Calculated properties

We ran r2SCAN on HSE06 geometries on C on B's site next to C on N's site in h-BN (space group P63/mmc) (at the measured lattice, charge +1, spin 1/2, about C2v symmetry) and found that its integrated spin density summed over all B sites is 0.00 electrons, its integrated spin density summed over all C sites is 0.52 electrons and its integrated spin density summed over all N sites is 0.48 electrons.